When the (11-20) magnesium zirconium trioxide surface in No. 161 (terminated by a half layer of O over O, a half layer of O and Mg2Zr2, from the bulk band edges) is calculated with r2SCAN, the IP is 7.42 eV.
When Bi2O2IBr in P4mm is calculated with r2SCAN+rVV10, the single-layer thickness (outermost atoms, center to center) is 5.92 Å, the layer strain upon isolation from the bulk is -0.3 %, the center-to-center distance between adjacent layers in the bulk is 8.73 Å and the min. interlayer contact length is 4.01 Å.
When Sn on the Sb site in trimagnesium diantimonide in No. 164 (in the growth that favours it most) is calculated with r2SCAN+rVV10 with HSE06 band edges, the formation energy at the VBM for charge state 0 is 0.81 eV and the formation energy at the VBM for charge state -1 is 0.82 eV.
We ran HSE06 on a vacancy on the O sublattice in calcium dihydrogen pyrophosphate in No. 15 (site 8f at 0.09 0.24 0.6) (remark: further charges may be stable) and found that its charge-state transition level (2+/0) referenced to the VBM is 3.02 eV and its charge-state transition level (2+/0) under the CBM is 4.68 eV.
We ran HSE06 on a random alloy of Sr2.2Ba0.8V2O8 in R-3m (remark: The cell didn't keep the structure that is given, since the atoms of one kind of site moved 0.18 Å together, so its values are those of a distorted form) and found that its Ec(k ≈ (0.38, 0, 1.13)) − E_VBM is 5.42 eV and its energy gap to the conduction band edge at the Γ point is 5.62 eV.
We ran r2SCAN on the (110) surface of TiMnIrGe in F-43m (ending in TiMnIrGe over TiMnIrGe, from the bulk band edges) and found that its IP is 4.22 eV.
When the (001) GdFeO3-type monostrontium ruthenate surface (terminated by 2 O over O) is calculated with r2SCAN, the work function Φ is 4.33 eV. Measurements on SrRuO3 (perovskite, Pnma) find a work function of 5.2 eV.
When the (001) Zr4Co2In4Sn surface in No. 10 (terminated by Sn over ZrIn and, on the other side, terminated by ZrIn over In) is calculated with r2SCAN, the surface energy averaged over both terminations is 1.21 J/m² and the tensile surface stress averaged over both faces and all in-plane directions is 1.4 N/m.
We ran HSE06 on a random solid solution of Sb2S0.312Se2.688 in No. 62 and found that its calculated Eg is 1.52 eV.
When a vacancy on the O sublattice in alpha-dibismuth trimolybdenum dodecaoxide (site 4e at 0.3 0.03 0.91) is calculated with r2SCAN with HSE06 band edges (remark: further charges may be stable), the charge-state transition level (2+/1+) referenced to the VBM is 2.13 eV and the charge-state transition level (2+/1+) under the CBM is 1.55 eV.
When the (20-1) Ag2In2Te3S surface in No. 5 (terminated by Ag over S, from the bulk band edges) is calculated with r2SCAN+rVV10, the IP is 5.44 eV.
When the (021) CuNiS2 surface in No. 36 (terminated by a half layer of S over Cu) is calculated with r2SCAN, the work function Φ is 5.70 eV.
When C on the As site in K2GeAs2 in No. 72 (in the growth that favours it most) is calculated with r2SCAN+rVV10 with HSE06 band edges, the formation energy at the VBM for charge state +2 is 3.24 eV, the formation energy at the VBM for charge state +1 is 3.25 eV, the formation energy at the VBM for charge state 0 is 3.06 eV and the formation energy at the VBM for charge state -1 is 3.92 eV.
When the (001) Sm2Ta2O7Cl2 surface in No. 12 (terminated by a half layer of O over Cl, from the bulk band edges) is calculated with HSE06 (remark: 4f levels left out), the electron affinity χ is 4.86 eV.
When the (01-12) FeCo3Si4 surface in No. 146 (terminated by Si over CoSi and Co and, on the other side, terminated by Si over CoSi and Fe) is calculated with r2SCAN, the surface energy averaged over both terminations is 2.11 J/m² and the tensile surface stress averaged over both faces and all in-plane directions is 2.7 N/m.
When the (010) ScNiB4 surface in No. 55 (terminated by B over B and Sc) is calculated with r2SCAN, the surface formation energy is 3.12 J/m².